Calculated properties

## Ge3 S2 Se4 (P$\bar{3}$m1, No. 164)
rev-vdW-DF2 results
V/N: 21.9 Å3/atom

## Ga2 O3 (R3m, No. 160)
evGW0@PBEsol results
calculated E$_g$^dir: 3.713 eV
observed: Ga2 O3 (β, C2/m): smallest direct gap = 4.9 eV (ARPES)